Compound; Space group; System; Method; Result
Ni2TeSe3S3; No. 157; (1+1) SL; r2SCAN; density of states N(E) averaged over approximately E_F ± 0.4 eV 0.513 states/eV per atom
CuAgAs2S2; No. 26; (1+1) SL; SG4; density of states N(E) averaged over approximately E_F ± 0.4 eV 0.112 states/eV per atom
Ta4MoWFe2; No. 123; (2+2) SL; PBEsol; "density of states N(E) averaged over approximately E_F ± 0.4 eV 0.720 states/eV per atom; spin polarisation in the vicinity of the Fermi level 17.45 %; element-resolved orbital moment for the most magnetic element 0.059 Bohr magnetons"
TiRh2; No. 12; -; HSE06; density of states N(E) averaged over approximately E_F ± 0.4 eV 0.528 states/eV per atom
WCo; No. 51; -; PBEsol; density of states N(E) averaged over approximately E_F ± 0.4 eV 0.898 states/eV per atom
Cu2PdAuSn2; No. 129; (2+2) SL; PBEsol; density of states N(E) averaged over approximately E_F ± 0.4 eV 0.326 states/eV per atom
MoWPt4; No. 59; (2+2) SL; OFR2; density of states N(E) averaged over approximately E_F ± 0.4 eV 0.559 states/eV per atom
Fe2MnPt; No. 187; -; optB88-vdW; "density of states N(E) averaged over approximately E_F ± 0.4 eV 1.234 states/eV per atom; spin polarisation in the vicinity of the Fermi level -15.73 %; max. atomic spin moment m_s 3.076 Bohr magnetons"
AsTe; No. 225; -; HSE06; density of states N(E) averaged over approximately E_F ± 0.4 eV 0.444 states/eV per atom
Ag2BiSb; Pmma; 1 + 1 superlattice; r2SCAN; density of states N(E) averaged over approximately E_F ± 0.4 eV 0.409 states/eV per atom
Hf2V4AsP; No. 38; (1+1) SL; r2SCAN-L; density of states N(E) averaged over approximately E_F ± 0.4 eV 0.583 states/eV per atom
Hf2Zr2C2SeS; P-6m2; 1 + 1 superlattice; r2SCAN; density of states N(E) averaged over approximately E_F ± 0.4 eV 0.214 states/eV per atom